Calculated properties

NaDySe₂ (sodium dysprosium selenide) (R3̄m), (0001) slab, top layer a half layer of Na, then Se, from the bulk band edges; r²SCAN+rVV10 (remark: 4f levels left out); E_vac − E_VBM: 3.32 eV
Ag₂BeGeSe₄ (I4̄), missing silver atom, 2a (0, 0, 0); r²SCAN with HSE06 band edges; (0/-1) thermodynamic transition level above the valence band edge: 0.06 eV; (0/-1) thermodynamic transition level below the conduction band edge: 1.64 eV
Ca₂PdAuAs₂ (calcium palladium gold arsenide) (P6̄m2), (101̄2) slab, top layer PdAs, then Ca and, on the other side, top layer AuAs, then Ca; r²SCAN; γ_avg: 0.81 J/m^2; mean tensile surface stress averaged over in-plane directions: 0.5 N/m
delta-SrSiO₃, interstitial oxygen; r²SCAN with HSE06 band edges; number of unpaired electrons in the +1 charge state: 1; number of unpaired electrons in the 0 charge state: 0.00; number of unpaired electrons in the -1 charge state: 1; number of unpaired electrons in the -2 charge state: 0.00